[DFT (r2SCAN)] amorphous In-Ga-Zn oxide (In:Ga:Zn = 2:2:1), O atom (bonded to 2 In and 1 Zn; 2.96 Å from the defect) at interstitial H (charge -1; as H on metal; nearest metals Zn at 1.6 Å, In at 2.1 Å, Ga at 2.7 Å, In at 2.8 Å and In at 3.3 Å) (remark: such values missed their lab check; a learned potential made the glass; usually not the lowest form at this charge; includes a lasting rearrangement of the glass): quadrupole coupling C_Q of ¹⁷O = 4.88 MHz, field-gradient asymmetry η = 0.38
[LAK on r²SCAN geometries] amorphous oxide with a metal composition of In:Ga:Zn = 1:1:2, O atom (bonded to 2 Ga and 1 Zn; 2.65 Å from the defect) at an O vacancy (charge +2; the missing O was bonded to 2 Ga and 1 Zn; nearest metals Zn at 1.9 Å, Ga at 2.2 Å, Zn at 2.5 Å, Zn at 2.6 Å and Ga at 2.9 Å) (remark: such values missed their lab check; a learned potential made the glass; includes a lasting rearrangement of the glass): quadrupole coupling C_Q of ¹⁷O = 4.27 MHz
[DFT (r2SCAN)] low-density amorphous structure of InGaZnO4 at 4.75 grams per cubic centimetre, O atom (bonded to 2 In and 1 Zn; 2.85 Å from the defect) at interstitial H (charge +1; as a hydroxyl; nearest metals Ga at 2.6 Å, In at 2.8 Å, Ga at 2.9 Å, Zn at 3.0 Å and Zn at 3.4 Å) (remark: such values missed their lab check; a learned potential made the glass; the sign means little, as η is near 1): quadrupole coupling C_Q of ¹⁷O = -5.46 MHz, field-gradient asymmetry η = 0.91
[HSE06 on r²SCAN geometries] amorphous oxide with a metal composition of In:Ga:Zn = 4:2:3, O atom (bonded to 1 In, 1 Ga and 1 Zn; 3.48 Å from the defect) at an O vacancy holding one H (charge +1; as H on metal; the missing O was bonded to 2 In and 2 Zn; nearest metals In at 2.0 Å, Zn at 2.2 Å, In at 2.3 Å, Zn at 2.6 Å and In at 3.4 Å) (remark: such values missed their lab check; a learned potential made the glass): quadrupole coupling C_Q of ¹⁷O = 5.22 MHz
[HSE06 on r²SCAN geometries] amorphous In-Zn oxide (In:Zn = 1:3), O atom (bonded to 1 In and 3 Zn; 3.11 Å from the defect) at interstitial H (charge -1; as a hydroxyl; nearest metals In at 2.4 Å, Zn at 2.5 Å, Zn at 2.6 Å, Zn at 2.8 Å and Zn at 2.9 Å) (remark: such values missed their lab check; a learned potential made the glass; it may ionize in a larger cell; metals trap two of the electrons, and in HSE06 such forms are almost never as stable as charge +1; includes a lasting rearrangement of the glass): quadrupole coupling C_Q of ¹⁷O = -1.85 MHz
[LAK on r²SCAN geometries] amorphous oxide with a metal composition of In:Ga:Zn = 3:1:1, O atom (bonded to 2 In and 1 Ga; to 2 In and 2 Ga without the defect; 3.50 Å from the defect) at an O vacancy (charge +2; the missing O was bonded to 3 In; nearest metals In at 2.2 Å, In at 2.2 Å, In at 2.7 Å, In at 3.4 Å and In at 3.6 Å) (remark: such values missed their lab check; a learned potential made the glass; includes a lasting rearrangement of the glass): quadrupole coupling C_Q of ¹⁷O = 4.42 MHz
[LAK on r²SCAN geometries] amorphous oxide with a metal composition of In:Ga:Zn = 1:4:1, O atom (bonded to 2 Ga and 1 Zn at 1.85 to 2.04 Å), defect-free, quenched sample 1 (remark: such values missed their lab check; a learned potential made the glass): quadrupole coupling C_Q of ¹⁷O = 4.63 MHz
[DFT (r2SCAN)] amorphous oxide with a metal composition of In:Ga:Zn = 2:1:1, O atom (bonded to 2 In and 2 Zn; 2.68 Å from the defect) at an O vacancy holding one H (charge +1; as H on metal; the missing O was bonded to 1 In, 1 Ga and 2 Zn; nearest metals In at 1.9 Å, Zn at 2.0 Å, Zn at 2.1 Å, Ga at 2.2 Å and Ga at 3.6 Å) (remark: such values missed their lab check; a learned potential made the glass): quadrupole coupling C_Q of ¹⁷O = -2.27 MHz, field-gradient asymmetry η = 0.85
[r²SCAN with semicore states] amorphous In-Ga-Zn oxide (In:Ga:Zn = 10:1:1), O atom (bonded to 3 In at 2.06 to 2.18 Å) (the higher in coupling of 2 such), defect-free, quenched sample 1 (remark: such values missed their lab check; a learned potential made the glass): quadrupole coupling C_Q of ¹⁷O = 5.93 MHz
[HSE06 on r²SCAN geometries] amorphous Ga-Zn oxide (Ga:Zn = 5:1), O atom (bonded to 3 Ga and 1 Zn; 2.61 Å from the defect) at an O vacancy (charge +2; the missing O was bonded to 2 Ga and 2 Zn; nearest metals Ga at 2.2 Å, Ga at 2.4 Å, Zn at 2.5 Å, Zn at 2.7 Å and Ga at 3.0 Å) (remark: such values missed their lab check; a learned potential made the glass; includes a lasting rearrangement of the glass; the sign means little, as η is near 1): quadrupole coupling C_Q of ¹⁷O = 4.60 MHz
[LAK on r²SCAN geometries] amorphous oxide with a metal composition of In:Ga:Zn = 1:2:1, O atom (bonded to 1 Ga and 2 Zn; 2.47 Å from the defect) at an O vacancy (charge 0; the missing O was bonded to 1 In, 2 Ga and 1 Zn; nearest metals Ga at 1.6 Å, In at 1.7 Å, Ga at 2.1 Å, Zn at 2.5 Å and Zn at 3.6 Å) (remark: such values missed their lab check; a learned potential made the glass): quadrupole coupling C_Q of ¹⁷O = 3.80 MHz
[DFT (r2SCAN)] amorphous oxide with a metal composition of In:Ga:Zn = 1:3:2, O atom (bonded to 2 Ga and 1 Zn at 1.85 to 1.94 Å) (the higher in coupling of 2 such), defect-free, quenched sample 1 (remark: such values missed their lab check; a learned potential made the glass): quadrupole coupling C_Q of ¹⁷O = 5.88 MHz, field-gradient asymmetry η = 0.19